tetragonal (P4mm) PbTiO$_3$(001) sandwiched between SrO-terminated SrRuO$_3$(001) electrodes under short-circuit conditions, 13 cation planes thick, ending in TiO2, cubic perovskite SrRuO3 strained to fit the film, abrupt single-domain model, polarity named as it started, at the interface that the polarization points toward by r²SCAN+rVV10 (remark: not checked against measurements; the film lost most of its polarization as it relaxed) → density of atomic contacts across the interface between film-side Ti and electrode-side O 6.6 per nm², smallest interatomic separation between film-side Ti and electrode-side O 1.88 Å, average Ti(film)–O(electrode) bond length 1.88 Å, density of atomic contacts across the interface between film-side O and electrode-side Sr 26.6 per nm², smallest interatomic separation between film-side O and electrode-side Sr 2.79 Å, average O(film)–Sr(electrode) bond length 2.79 Å
tetragonal (P4mm) BaTiO$_3$(001) sandwiched between SrO-terminated SrRuO$_3$(001) electrodes under short-circuit conditions, 17 cation planes thick, ending in TiO2, cubic perovskite SrRuO3 strained to fit the film, abrupt single-domain model, with Zr in place of all the outermost cations at its top interface, polarized toward the top interface, at the interface that the polarization points away from by r²SCAN+rVV10 (remark: not checked against measurements) → density of atomic contacts across the interface between film-side Ti and electrode-side O 6.4 per nm², smallest interatomic separation between film-side Ti and electrode-side O 2.01 Å, average Ti(film)–O(electrode) bond length 2.01 Å, density of atomic contacts across the interface between film-side O and electrode-side Sr 25.4 per nm², smallest interatomic separation between film-side O and electrode-side Sr 2.68 Å, average O(film)–Sr(electrode) bond length 2.68 Å
a shorted capacitor of tetragonal (P4mm) PbTiO3 (001) between SrO-ended SrMoO3(001) electrodes, 17 cation planes thick, ending in TiO2, cubic perovskite SrMoO3 strained to fit the film, abrupt single-domain model, at the interface that the polarization points away from by r²SCAN+rVV10 (remark: not checked against measurements) → density of atomic contacts across the interface between film-side Ti and electrode-side O 6.6 per nm², smallest interatomic separation between film-side Ti and electrode-side O 2.26 Å, average Ti(film)–O(electrode) bond length 2.26 Å, density of atomic contacts across the interface between film-side O and electrode-side Sr 26.6 per nm², smallest interatomic separation between film-side O and electrode-side Sr 2.55 Å, average O(film)–Sr(electrode) bond length 2.55 Å